HSE06 run on monoclinic Na₅SbO₅ (C2/m) finished: heat of formation = -1.58 eV per atom